Calculated properties

crystal & symmetry & case & theory & remark & result & experiment \\
\hline
monoclinic Fe$_{3}$CoPt$_{5}$Ni$_{3}$ & P2/m, No. 10 & - & GGA-PBE & - & ΔE$_{f}$ -0.19 eV/atom & - \\
Cd5ZnS6 & P3m1 & - & r2SCAN meta-GGA & - & unit-cell parameter a 4.095 Å; lattice parameter c 20.17 Å & - \\
rhombohedral Al$_{2}$PAs(11$\bar{2}$0) slab & R3m, No. 160 & 9.9 Å film & GGA-PBE & - & surface energy σ 0.79 J/m² & - \\
orthorhombic BaO$_{2}$ & Immm, No. 71 & under -1.6% of biaxial strain in the (100) plane & HSE06@PBE & - & calculated largest spacing between adjacent energy levels near the Fermi level 3.803 eV; calculated E$_{LUMO}$ − E$_{HOMO}$ 3.803 eV & - \\
rhombohedral InGaCuO$_{4}$ & R3m, No. 160 & V$_{Ga}$[0] defect, 28-atom cell & GGA-PBE & - & electronic density of states near the Fermi level (within about 0.4 eV) 0.307 states/eV per atom; spin polarization near the Fermi level 21.01 %; net spin magnetic moment per cell 2.04 μ_B; maximum site-projected spin moment 0.659 μ_B & - \\
orthorhombic TiMoTe$_{4}$ & Pmn2$_{1}$, No. 31 & two-dimensional structure, 2 layers & DFT-LDA & - & electronic density of states near the Fermi level (within about 0.2 eV) 0.662 states/eV per atom & - \\
monoclinic Rb$_{2}$KNaS$_{6}$ & Cm, No. 8 & - & MACE-MPA-0+D3(BJ) (machine-learned potential) & - & B$_{0}$ 21 GPa & - \\
MnP-type ZrTe(010) slab & Pnma, No. 62 & 7.6 Å film & GGA-PBE & - & calculated VBM–CBM gap 0.00 eV & - \\
trigonal NiCuAl$_{3}$(11$\bar{2}$0) slab & P$\bar{3}$m1, No. 164 & 6.1 Å film & GGA-PBEsol & - & surface energy σ 1.56 J/m² & - \\
InGa5P6 & P1 & - & GGA-PBE & - & unit-cell parameter a 3.931 Å; b-axis lattice constant 6.477 Å; lattice parameter c 10.42 Å & - \\
altaite (PbTe) & - & O$_{i}$[0] defect, 32-atom cell, Te-rich & GGA-PBE & - & ΔE$_{f}$ -0.57 eV & - \\
Al7AsSb6 & R3m & neutral Al vacancy (site 2 of 7), 42-atom cell & DFT-LDA & doubtful & net spin magnetic moment per cell 0.990 μ_B & - \\
CdCl2-type NiCl$_{2}$ & - & Se$_{Cl}$ defect, under -4.5% of biaxial strain in the (0001) plane, 12.5% Se & r2SCAN meta-GGA & - & net spin magnetic moment per cell 7 μ_B; maximum site-projected spin moment 1.568 μ_B & - \\
rhombohedral SnGe$_{4}$SeTe$_{4}$(11$\bar{2}$0) slab & R3m, No. 160 & 8.4 Å film & PET-MAD-S 1.6 (machine-learned potential) & - & surface energy σ 0.28 J/m² & - \\
rutile WO$_{2}$ & - & - & WC & - & ΔE$_{f}$ -2.03 eV/atom & WO2 (monoclinic, P21/c): formation enthalpy = -589.5 kJ/mol (298 K) \\
InAlN2 & I-42d & (110) surface, 8.3 Å film & PET-MAD-S 1.6 (machine-learned potential) & - & surface energy σ 1.94 J/m² & - \\